{"formula": "sphalerite-structure GaN:(Mg,Sn) with 12.5 at.% Mg and 12.5 at.% Sn relative to all cations", "case": "σ = 0, single SQS configuration, Ga₃₆Mg₆Sn₆N₄₈", "xc": "r2SCAN+rVV10", "effective coordination number of Ga": 4.0, "average bond length of Ga [Å]": 1.952, "effective coordination number of Sn": 4.0, "average bond length of Sn [Å]": 2.054, "effective coordination number of Mg": 4.0, "average bond length of Mg [Å]": 2.047}
{"formula": "sphalerite-structure GaN:(Sr,Ti) with 16.7 at.% Sr and 16.7 at.% Ti relative to all cations", "case": "σ = 0, single SQS configuration, Ga₃₂Sr₈Ti₈N₄₈", "xc": "r2SCAN+rVV10", "effective coordination number of Ga": 3.9, "average bond length of Ga [Å]": 1.961, "effective coordination number of Ti": 4.0, "average bond length of Ti [Å]": 1.941, "effective coordination number of Sr": 4.0, "average bond length of Sr [Å]": 2.421}
{"formula": "rock salt GaN with Be on 16.7% of the cation sites and Ge on 16.7% of the cation sites", "case": "stress-free, one quasi-random Ga32Be8Ge8N48 cell", "xc": "r2SCAN+rVV10", "effective coordination number of Ga": 5.6, "average bond length of Ga [Å]": 2.086, "effective coordination number of Ge": 5.8, "average bond length of Ge [Å]": 2.020, "effective coordination number of Be": 3.0, "average bond length of Be [Å]": 1.705}
{"formula": "wurtzite GaN co-doped with Li (4.17% of cation sites) and Ta (4.17% of cation sites)", "case": "σ = 0, single SQS configuration, Ga₄₄Li₂Ta₂N₄₈", "xc": "r2SCAN+rVV10", "effective coordination number of Ga": 3.9, "average bond length of Ga [Å]": 1.943, "effective coordination number of Li": 3.9, "average bond length of Li [Å]": 2.037, "effective coordination number of Ta": 4.0, "average bond length of Ta [Å]": 1.944}
{"formula": "layered hexagonal (held flat) GaN with Zn on 8.33% of the cation sites and Zr on 8.33% of the cation sites", "case": "clamped to the wurtzite phase's (0001) plane at -2% biaxial strain, one quasi-random Ga40Zn4Zr4N48 cell", "xc": "r2SCAN+rVV10", "effective coordination number of Ga": 3.1, "average bond length of Ga [Å]": 1.828, "effective coordination number of Zn": 3.0, "average bond length of Zn [Å]": 1.879, "effective coordination number of Zr": 3.8, "average bond length of Zr [Å]": 2.010}
{"formula": "Li/Ti co-doped rocksalt GaN with 2.08% Li and 4.17% Ti on the cation sites", "case": "σ = 0, single SQS configuration, Ga₄₅Ti₂LiN₄₈", "xc": "r2SCAN+rVV10", "effective coordination number of Ga": 6.0, "average bond length of Ga [Å]": 2.103, "effective coordination number of Li": 6.0, "average bond length of Li [Å]": 2.212, "effective coordination number of Ti": 5.9, "average bond length of Ti [Å]": 2.079}
{"formula": "rocksalt-structured GaN with substitutional Dy at a cation fraction of 4.17%", "case": "σ = 0, single SQS configuration, Ga₄₆Dy₂N₄₈", "xc": "r2SCAN+rVV10", "effective coordination number of Ga": 5.9, "average bond length of Ga [Å]": 2.113, "effective coordination number of Dy": 6.0, "average bond length of Dy [Å]": 2.282, "effective coordination number of N": 5.9, "average bond length of N [Å]": 2.117}
{"formula": "wurtzite GaN co-doped with Mg (16.7% of cation sites) and Sn (16.7% of cation sites)", "case": "σ = 0, single SQS configuration, Ga₃₂Mg₈Sn₈N₄₈", "xc": "r2SCAN+rVV10", "effective coordination number of Ga": 3.9, "average bond length of Ga [Å]": 1.954, "effective coordination number of Mg": 4.0, "average bond length of Mg [Å]": 2.054, "effective coordination number of Sn": 4.0, "average bond length of Sn [Å]": 2.054}